| formula | system | method | remark | passivation reaction energy (negative if exothermic) exchanging atoms with black P and graphite (Fermi level at mid-gap of 4H-SiC) [eV] |
|---|---|---|---|---|
| C dangling bond (backed by three Si, a C adatom over a second-layer C) with P in place of the C near the interface of SiO2 on the polar faces of 4H-SiC | depth 0.4 Å from interface 1 into amorphous SiO2, 4H-SiC Si face (0001) | DFT-HSE06 | one site in one model; not checked against measurements | -2.40 |